Computed values

amorphous Ga-Zn oxide (Ga:Zn = 1:5), O atom (neighbours Ga at 1.86 Å (which has 4 O), Zn at 1.95 Å (3 O), Zn at 2.00 Å (4 O), Zn at 2.02 Å (4 O); 3.37 Å from the defect) at an O vacancy (charge +1; the missing O was bonded to 4 Zn; nearest metals Zn at 1.8 Å, Zn at 1.9 Å, Zn at 2.4 Å, Zn at 3.0 Å and Zn at 3.1 Å) by LAK on r2SCAN geometries (remark: a learned potential made the glass; this form is never the stable one in HSE06) -> net s spin on the atom (in its PAW sphere) 0.004 electrons, net p spin on the atom (in its PAW sphere) 0.038 electrons
amorphous In-Ga oxide (In:Ga = 1:5), Ga atom (neighbours O at 1.82, 1.86, 1.99 and 2.03 Å; nearest metal Ga at 2.81 Å; 1.82 Å from the defect) at an O vacancy (charge +1; the missing O was bonded to 3 Ga; nearest metals Ga at 1.6 Å, Ga at 1.8 Å, Ga at 2.1 Å, Ga at 3.2 Å and Ga at 3.9 Å) by DFT (r2SCAN) (remark: a learned potential made the glass; this form is never the stable one in HSE06) -> net s spin on the atom (in its PAW sphere) 0.034 electrons, net p spin on the atom (in its PAW sphere) 0.050 electrons, net d spin on the atom (in its PAW sphere) 0.014 electrons
amorphous phase of InGaZnO4 (3 K/ps quench), O atom (neighbours Ga at 1.84 Å (which has 4 O), Zn at 1.99 Å (4 O), Zn at 2.07 Å (5 O), Zn at 2.31 Å (5 O); 2.62 Å from the defect) at interstitial H (charge 0; as H on metal; nearest metals Zn at 1.7 Å, Ga at 2.1 Å, Ga at 2.6 Å, In at 2.9 Å and In at 3.3 Å) by HSE06 on r2SCAN geometries (remark: a learned potential made the glass; the structure isn't a minimum in HSE06; this form is never the stable one in HSE06) -> net s spin on the atom (in its PAW sphere) 0.003 electrons, net p spin on the atom (in its PAW sphere) 0.079 electrons
amorphous In-Ga-Zn-O (In:Ga:Zn = 3:1:1), H atom (neighbours Zn at 1.70 Å (which has 4 O), Zn at 2.04 Å (4 O); nearest O at 2.28 and 2.31 Å) with the most spin in its sphere at interstitial H (charge 0; as H on metal; nearest metals Zn at 1.7 Å, Zn at 2.0 Å, In at 2.9 Å, In at 3.0 Å and In at 3.2 Å) by HSE06 on r2SCAN geometries (remark: a learned potential made the glass; the structure isn't a minimum in HSE06; this form is never the stable one in HSE06) -> net s spin on the atom (in its PAW sphere) 0.264 electrons
amorphous In-Ga-Zn oxide (In:Ga:Zn = 1:1:2), O atom (neighbours Ga at 1.83 Å (which has 4 O), Ga at 1.90 Å (4 O), Zn at 1.92 Å (3 O); 2.69 Å from the defect) at an O vacancy holding two H (charge +1; as two H on metals; the missing O was bonded to 1 Ga and 2 Zn; nearest metals Ga at 1.9 Å, Zn at 2.0 Å, Zn at 2.2 Å, Zn at 3.2 Å and Ga at 3.3 Å) by LAK on r2SCAN geometries (remark: a learned potential made the glass; the structure isn't a minimum in HSE06; this form is never the stable one in HSE06) -> net s spin on the atom (in its PAW sphere) 0.001 electrons, net p spin on the atom (in its PAW sphere) 0.061 electrons
amorphous indium-zinc oxide (1:2 In:Zn), Zn atom (neighbours O at 1.90, 1.91, 1.99 and 2.06 Å; nearest metal Zn at 2.87 Å; 4.37 Å from the defect) at an O vacancy (charge +1; the missing O was bonded to 1 In and 2 Zn; nearest metals Zn at 1.9 Å, In at 2.0 Å, Zn at 2.9 Å, Zn at 3.3 Å and Zn at 3.4 Å) by LAK on r2SCAN geometries (remark: a learned potential made the glass; it may ionize in a larger cell; this form is never the stable one in HSE06) -> net s spin on the atom (in its PAW sphere) 0.003 electrons, net p spin on the atom (in its PAW sphere) 0.003 electrons, net d spin on the atom (in its PAW sphere) 0.003 electrons
amorphous gallium-zinc oxide (1:1 Ga:Zn), Ga atom (neighbours O at 1.81, 1.84 and 1.85 Å; nearest metal Ga at 3.03 Å; 1.92 Å from the defect) at an O vacancy (charge +1; the missing O was bonded to 2 Ga and 1 Zn; nearest metals Ga at 1.9 Å, Ga at 1.9 Å, Ga at 3.5 Å, Ga at 3.6 Å and Zn at 3.6 Å) by DFT (r2SCAN) (remark: a learned potential made the glass; the structure isn't a minimum in HSE06; this form is never the stable one in HSE06) -> net s spin on the atom (in its PAW sphere) 0.030 electrons, net p spin on the atom (in its PAW sphere) 0.051 electrons, net d spin on the atom (in its PAW sphere) 0.013 electrons
amorphous In-Ga-Zn oxide (In:Ga:Zn = 5:1:6), In atom (neighbours O at 2.09, 2.24, 2.26, 2.31 and 2.36 Å; nearest metal In at 3.26 Å; 2.0 Å from the defect) with the most spin in its sphere at an O vacancy (charge +1; the missing O was bonded to 2 In and 2 Zn; nearest metals In at 2.0 Å, Zn at 2.0 Å, In at 2.5 Å, Zn at 2.7 Å and Zn at 3.1 Å) by DFT (r2SCAN) (remark: a learned potential made the glass; it may ionize in a larger cell; this form is never the stable one in HSE06) -> net s spin on the atom (in its PAW sphere) 0.095 electrons, net p spin on the atom (in its PAW sphere) 0.043 electrons, net d spin on the atom (in its PAW sphere) 0.003 electrons
amorphous gallium-zinc oxide (2:1 Ga:Zn), Zn atom (neighbours O at 1.93, 1.95 and 2.04 Å; H at 1.92 Å; nearest metal Zn at 2.95 Å; 1.92 Å from the defect) at an O vacancy holding one H (charge 0; as H on metal; the missing O was bonded to 2 Ga and 1 Zn; nearest metals Zn at 1.9 Å, Ga at 2.0 Å, Ga at 2.5 Å, Ga at 2.7 Å and Ga at 3.2 Å) by DFT (r2SCAN) (remark: a learned potential made the glass; this form is never the stable one in HSE06) -> net s spin on the atom (in its PAW sphere) 0.004 electrons, net p spin on the atom (in its PAW sphere) 0.005 electrons, net d spin on the atom (in its PAW sphere) 0.005 electrons
Ga2O3 in the amorphous state, O atom (neighbours Ga at 1.85 Å (which has 4 O), Ga at 1.89 Å (4 O), Ga at 1.96 Å (5 O); 3.46 Å from the defect) at an O vacancy holding one H (charge 0; as H on metal; the missing O was bonded to 3 Ga; nearest metals Ga at 1.6 Å, Ga at 2.0 Å, Ga at 2.1 Å, Ga at 3.3 Å and Ga at 3.4 Å) by HSE06 on r2SCAN geometries (remark: a learned potential made the glass; this form is never the stable one in HSE06) -> net s spin on the atom (in its PAW sphere) 0.006 electrons, net p spin on the atom (in its PAW sphere) 0.035 electrons
amorphous In-Ga-Zn oxide (In:Ga:Zn = 2:3:1), In atom (neighbours O at 2.05, 2.09, 2.13, 2.18 and 2.39 Å; nearest metal Ga at 3.14 Å; 2.39 Å from the defect) at an O vacancy (charge +1; the missing O was bonded to 2 In, 1 Ga and 1 Zn; nearest metals In at 1.9 Å, Zn at 2.2 Å, In at 2.4 Å, Ga at 2.6 Å and Ga at 3.7 Å) by HSE06 on r2SCAN geometries (remark: a learned potential made the glass; it may ionize in a larger cell; this form is never the stable one in HSE06) -> net s spin on the atom (in its PAW sphere) 0.003 electrons, net p spin on the atom (in its PAW sphere) 0.000 electrons, net d spin on the atom (in its PAW sphere) 0.000 electrons
amorphous gallium-zinc oxide (5:1 Ga:Zn), Ga atom (neighbours O at 1.83, 1.84, 1.86 and 1.87 Å; H at 2.14 Å; nearest metal Ga at 3.20 Å; 2.14 Å from the defect) at interstitial H (charge 0; as H on metal; nearest metals Ga at 2.0 Å, Ga at 2.1 Å, Ga at 2.3 Å, Ga at 2.5 Å and Ga at 3.0 Å) by LAK on r2SCAN geometries (remark: a learned potential made the glass; this form is never the stable one in HSE06) -> net s spin on the atom (in its PAW sphere) -0.005 electrons, net p spin on the atom (in its PAW sphere) -0.007 electrons, net d spin on the atom (in its PAW sphere) 0.003 electrons